Computed values

Formula & Space group & Method & Result & measured \\
\hline
MgHgS2 & P3m1 & HSE06 & electronic permittivity 5.33; refractive index 2.31; birefringence 0.058; reflectance below the gap 0.156; electronic polarisability 13.7 Å³ per formula unit & - \\
calcite-type FeBO3 & R-3c & r2SCAN+U and HSE06 & electronic permittivity 4.42; ionic permittivity 9.44; refractive index 2.10; birefringence 0.069; reflectance below the gap 0.126; electronic polarisability 5.73 Å³ per formula unit & refractive index 2.1 (calcite type, single crystal, at 525 nm) \\